Computed values

1. SnSi₃ (Imm2, no. 44), +1.6% [001] uniaxial strain, lateral dimensions fixed: HSE06 (remark: without LO-TO splitting) highest zone-center phonon frequency 472 cm-1
2. MgAl2TiO6 (R3), -2.4% uniaxial strain along [0001]: r2SCAN volume 9.1 Å³/atom
3. Zr₂MgAl (Pmmm, no. 47): PBEsol bulk modulus 89 GPa
4. CaLa₂Ga₃ (P4/mmm, no. 123), +2.4% [001] uniaxial strain, lateral dimensions fixed: PBEsol (remark: without LO-TO splitting) highest zone-center phonon frequency 169 cm-1